DFT results

CuIrPt2Ni4Al8 (space group C2/m, no. 12) | DFT-r2SCAN | avg. distance from Ir to its 8 NNs: 2.550 angstrom | avg. distance from Cu to its 8 NNs: 2.533 angstrom